Computed values

Crystal; Space group; System; Theory; Remark; Energy of formation [eV]
hexagonal WMo₃Se₈; P6̄m2; Oᵢ⁰, 36-atom cell, from the pure elements; rev-vdW-DF2; doubtful: the cells may differ in a second way, such as a distortion that only some of them made, so their differences needn't come from the stated change; 0.01
trigonal MgZn₅Se₃Te₃; P3m1; Mg_{Te}⁰ (next to 3 Mg and 1 Zn), 36-atom cell, from the pure elements; DFT-r2SCAN; doubtful: it includes the strain energy of another functional's geometry; 4.35
trigonal CdHg₂Te₃; P3m1; v_{Cd}⁰, 24-atom cell, from the pure elements; DFT-PBEsol; -; 2.10
rhombohedral Mg₂GeSiO₆; R3; v_{Mg}⁰ (site 2 of 2), 40-atom cell, from the pure elements; MACE-MPA-0 (machine-learned potential); -; 7.05
trigonal TiSiC₂; P3m1; C_{Si}⁰ (site 1 of 2), 32-atom cell, from the pure elements; PET-OMAD-S (machine-learned potential); -; 4.41
trigonal Ti₂ZrS₆; P3̄m1; v_{S}⁰ (site 1 of 3), 36-atom cell, from the pure elements; DFT (LDA); doubtful: it includes the strain energy of another functional's geometry; 3.57
trigonal Ti₄In₂CN; P3̄m1; v_{In}⁰, 32-atom cell, from the pure elements; PET-OMat-S (machine-learned potential); -; 1.89
monoclinic NaSb; P2₁/c; Oᵢ⁰, 32-atom cell, Sb-rich; DFT-PBE; doubtful: it includes the strain energy of another functional's geometry; -2.17
trigonal Ga₂AlP₃; P3m1; v_{Al}⁰ (site 1 of 2), 36-atom cell, from the pure elements; DFT-PBEsol; doubtful; 4.92
α-HfNBr; -; N_{Br}⁰, 24-atom cell, from the pure elements; DFT (LDA); doubtful: it includes the strain energy of another functional's geometry; 5.59
hollandite-type KIr₄O₈; I4/m; Bᵢ⁰, 26-atom cell, from the pure elements; MACE-MPA-0 (machine-learned potential); -; 0.04
monoclinic Al₄SnO₈; C2/m; v_{O}⁰ (next to 1 Al), 26-atom cell, from the pure elements; PBE+D3(BJ); doubtful: it includes the strain energy of another functional's geometry; 4.62
NbW2Mo; C2/m; neutral W vacancy, 32-atom cell, from the pure elements; DFT (LDA); doubtful: it includes the strain energy of another functional's geometry; 4.59
Sr4Bi3; I-43d; neutral Bi interstitial, 28-atom cell, Sr-rich; PET-OMat-S (machine-learned potential); -; 2.66
trigonal Ga₄Te₂SeS; P3m1; S_{Te}⁰ (site 2 of 2), 32-atom cell, from the pure elements; PBEsol+D3(BJ); doubtful: it includes the strain energy of another functional's geometry; -0.99
alpha-CaAlF5; C2/c; neutral Al vacancy, 28-atom cell, from the pure elements; optB88-vdW; doubtful: it includes the strain energy of another functional's geometry; 16.77
GeSi5N8; Pm; neutral Ge-on-Si antisite (site 4 of 5), 28-atom cell, from the pure elements; DFT-PBEsol; -; 2.48
Ti3SnS8; P-3m1; neutral Sn-on-S antisite (next to 3 Ti), 36-atom cell, from the pure elements; PET-OMAD-S (machine-learned potential); doubtful: it includes the strain energy of another functional's geometry; 0.50
B20 CoSi; P2₁3; v_{Co}⁰, 32-atom cell, Co-rich; DFT (LDA); doubtful: it includes the strain energy of another functional's geometry; 1.93
TaNb3C4; P-6m2; neutral Nb vacancy (site 1 of 2), 32-atom cell, from the pure elements; RPBE; doubtful: it includes the strain energy of another functional's geometry; 4.40
rhombohedral Mg₅Ge; R32; v_{Mg}⁰ (next to 2 Ge and 10 Mg), 24-atom cell, Mg-rich; DFT-r2SCAN; doubtful: it includes the strain energy of another functional's geometry; 0.60
tetragonal SnGeSi₁₄; P4̄2m; Snᵢ⁰, 32-atom cell, from the pure elements; RPBE; doubtful: it includes the strain energy of another functional's geometry; 4.43
orthorhombic W₂MoSi₆; Fmmm; v_{Si}⁰ (next to 3 Mo, 5 Si and 2 W), 27-atom cell, from the pure elements; DFT-PBEsol; -; 3.03
WMoS2Se2; P-6m2; neutral Mo-on-Se antisite, 24-atom cell, from the pure elements; rev-vdW-DF2; -; 4.79